DFT results

r2SCAN+rVV10 predicts that a surface Rh atom (bonded to 9 Rh, and to Al of the adsorbate; level with the adsorbate-free surface's top heavy atom) beside reacted AlCl3 (split into AlCl2 (on Rh) and Cl (on Rh)) on bare Rh(111) (coverage 1.01 per nm²) (remark: other products may be lower) has a minimum bond distance r_min(Rh–Rh) of 2.61 angstrom, a longest Rh–Rh bond of 2.76 angstrom and a d(Rh–Al_ads) of 2.38 angstrom.